Calculated properties

orthorhombic La3MgN in Cmmm / r2SCAN+rVV10 / unscreened intraband plasma energy: 2.93 eV / minimum unscreened ħω_p over polarizations: 2.47 eV / energy of the lowest-lying plasmon: 10.92 eV / plasmonic figure of merit −ε′/ε″ at 633 nm: 0.53 / solar absorptivity of the opaque material: 41 % / luminous transmittance T_lum for a 10 nm thin film: 36 %